DFT results

amorphous In-Ga-Zn-O (In:Ga:Zn = 3:2:1), In atom (bonded to 6 O; 3.73 Å from the defect) at an O vacancy holding one H (charge +1; as H on metal; the missing O was bonded to 1 In, 1 Ga and 1 Zn; nearest metals Ga at 1.8 Å, Zn at 1.9 Å, In at 2.3 Å, Ga at 3.2 Å and Ga at 3.5 Å)
functional: HSE06 on r2SCAN geometries
remark: such values missed their lab check, which had only other elements; a learned potential made the glass
¹¹⁵In NMR quadrupolar coupling parameter C_Q: 284 MHz

amorphous In-Ga oxide (In:Ga = 2:1), In atom (bonded to 4 O and 1 H; to 5 O without the defect; 1.95 Å from the defect) at an O vacancy holding one H (charge +1; as H on metal; the missing O was bonded to 2 In and 1 Ga; nearest metals Ga at 2.0 Å, In at 2.1 Å, In at 2.2 Å, In at 3.4 Å and In at 3.6 Å)
functional: DFT-r2SCAN
remark: such values missed their lab check, which had only other elements; a learned potential made the glass; includes a lasting rearrangement of the glass
¹¹⁵In NMR quadrupolar coupling parameter C_Q: -136 MHz
EFG asymmetry parameter η: 0.30

amorphous oxide of In and Ga in the atomic ratio 1:1, In atom (bonded to 6 O at 2.05 to 2.35 Å), defect-free, quenched sample 6
functional: DFT-r2SCAN
remark: such values missed their lab check, which had only other elements; a learned potential made the glass
¹¹⁵In NMR quadrupolar coupling parameter C_Q: 283 MHz
EFG asymmetry parameter η: 0.68

amorphous In-Ga-Zn-O (In:Ga:Zn = 2:1:2), In atom (neighbours O at 2.09, 2.12, 2.18 and 2.18 Å; H at 1.81 Å; nearest metal Zn at 2.87 Å; 1.81 Å from the defect) at interstitial H (charge -1; as H on metal; nearest metals In at 1.8 Å, Zn at 1.9 Å, Ga at 2.7 Å, Zn at 2.8 Å and In at 3.6 Å)
functional: DFT-r2SCAN
remark: such values missed their lab check, which had only other elements; a learned potential made the glass; usually not the lowest form at this charge; includes a lasting rearrangement of the glass
¹¹⁵In NMR quadrupolar coupling parameter C_Q: 280 MHz
EFG asymmetry parameter η: 0.57